Computed values

HSE06+D3 predicts that Bi2Sb4SeTe8 (space group Cm) (+3.6% biaxial strain in the (001) plane) has a computed E<sub>g</sub>^dir of 0.416 eV, a strain-induced change in total energy of 18.03 meV per atom and a mean in-plane normal stress in the tension-positive convention of 2.369 GPa.

GLLB-SC predicts that Al2Ga3N3As2 (space group C2) (-1.5% biaxial strain in the (001) plane) has a computed E<sub>g</sub>^dir of 2.183 eV.

HSE06 gives Zn<sub>3</sub>HgMgS<sub>5</sub> (space group Imm2) a computed E<sub>g</sub>^dir of 2.464 eV.

HSE06 predicts that KCsI<sub>2</sub>O<sub>6</sub> (space group Pm) ((001)-plane biaxial strain: +1.5%) has a computed E<sub>g</sub>^dir of 4.370 eV, a strain-induced change in total energy of 0.858 meV per atom and a mean in-plane normal stress in the tension-positive convention of 0.658 GPa.

HSE06 gives RbKCu4Cl4I2 (space group Pm) a computed E<sub>g</sub>^dir of 3.457 eV.

M08-SO gives AlB<sub>2</sub>N<sub>3</sub> (space group P6<sub>3</sub>/m) a computed E<sub>g</sub>^dir of 6.648 eV.

PBEsol predicts that PbMgSSe (space group R3m) (+1.2% [0001] uniaxial strain) has a computed E<sub>g</sub>^dir of 1.122 eV.

HSE06+D3(BJ) predicts that Si<sub>2</sub>H<sub>7</sub>N<sub>3</sub>O<sub>2</sub> (space group P-1) has a computed E<sub>g</sub>^dir of 5.185 eV.

PBEsol gives In<sub>2</sub>CaGeO<sub>6</sub> (space group R-3) a computed E<sub>g</sub>^dir of 2.372 eV.

GW (G₀W₀@HSE06) predicts that Al<sub>4</sub>Sc<sub>2</sub>InN<sub>7</sub> (space group R3m) (biaxially strained by +2% in the (0001) plane, cell otherwise fixed) has a computed E<sub>g</sub>^dir of 2.961 eV.

sX-LDA gives Al<sub>5</sub>GaP<sub>5</sub>As (space group P3m1) ((0001)-plane biaxial strain: -2.4%) a computed E<sub>g</sub>^dir of 2.495 eV.

rVV10 gives C6H6Se6 (space group P21/c) (on the lattice of C6H6S6) a computed E<sub>g</sub>^dir of 1.479 eV.

HSE06 gives WSe<sub>3</sub>O<sub>12</sub> (space group C2) a computed E<sub>g</sub>^dir of 1.660 eV.

LDA (VWN) predicts that Zr<sub>2</sub>TiS<sub>5</sub>Se (space group Cm) has a computed E<sub>g</sub>^dir of 0.462 eV.

DD-r²SCANH predicts that IrKSe<sub>2</sub> (space group R-3m) (in the unit cell of KIrS<sub>2</sub>) has a computed E<sub>g</sub>^dir of 2.080 eV.

HSE12s gives BaCa3O4 (space group Cmmm) (at 3 GPa) a computed E<sub>g</sub>^dir of 4.553 eV.

HSE06 predicts that palmierite-type Nb<sub>2</sub>Ba<sub>3</sub>O<sub>8</sub> (biaxially strained by +1% in the (0001) plane, cell otherwise fixed) has a computed E<sub>g</sub>^dir of 6.170 eV.

SCAN gives CdSr<sub>2</sub>SeO<sub>6</sub> (space group Fm-3m) (in the unit cell of Ba<sub>2</sub>CdSeO<sub>6</sub>) a computed E<sub>g</sub>^dir of 0.292 eV.

HSE12 gives Pd<sub>2</sub>KCs<sub>3</sub>H<sub>4</sub> (space group Amm2) a computed E<sub>g</sub>^dir of 2.051 eV.

HSE06 gives Nb3VS10 (space group Pm) a computed E<sub>g</sub>^dir of 1.562 eV.

vdW-DF-C09 predicts that beta-TiAl<sub>2</sub>O<sub>5</sub> ((001)-plane biaxial strain: +2.4%) has a computed E<sub>g</sub>^dir of 3.195 eV.

When unstrained CuAlTe2 (chalcopyrite, I-42d) is measured, the band gap is 2.06 eV (300 K). HSE06 gives CuAlTe2 (space group I-42d) (-1.5% uniaxial strain along [001]) a computed E<sub>g</sub>^dir of 2.203 eV and a hole effective mass m<sub>h</sub>* harmonically averaged over directions of 0.314 mₑ.

r²SCANh predicts that MoCa<sub>2</sub>SrN<sub>4</sub> (space group Pmn2<sub>1</sub>) has a computed E<sub>g</sub>^dir of 3.699 eV and a median optical transition energy of 6.916 eV.

HSE12 gives CuAl3In2Se8 (space group P-4) a computed E<sub>g</sub>^dir of 2.171 eV and a median optical transition energy of 6.853 eV.

HSE06 predicts that Sn<sub>2</sub>HgBeAs<sub>4</sub> (space group I-4) has a computed E<sub>g</sub>^dir of 0.453 eV.

In experiments on unstrained WPbO4 (scheelite, I41/a), the band gap is 3.9 eV. PBEsol predicts that WPbO<sub>4</sub> (space group I4<sub>1</sub>/a) (in the unit cell of CaWO<sub>4</sub>) has a computed E<sub>g</sub>^dir of 2.452 eV.

SCAN predicts that Sb4Ta2O11 (space group P-1) has a computed E<sub>g</sub>^dir of 3.000 eV.

B3PW91 predicts that Co<sub>4</sub>As<sub>4</sub>Te<sub>3</sub>Se (space group R3) has a computed E<sub>g</sub>^dir of 1.701 eV.

LAK predicts that Zr<sub>2</sub>Sn<sub>3</sub>SSe<sub>9</sub> (space group P3m1) has a computed E<sub>g</sub>^dir of 1.348 eV.

AM05 predicts that Sc5AlB2N8 (space group P3m1) (at 3 GPa) has a computed E<sub>g</sub>^dir of 2.356 eV.

HSE06 gives Ti<sub>2</sub>PbBaO<sub>6</sub> (space group Amm2) (at 20 gigapascals) a computed E<sub>g</sub>^dir of 3.123 eV.

HSE06@PBE gives AuCs<sub>3</sub>Ge<sub>4</sub> (space group Pmmn) ((001)-plane biaxial strain: +1.2%) a computed E<sub>g</sub>^dir of 1.415 eV.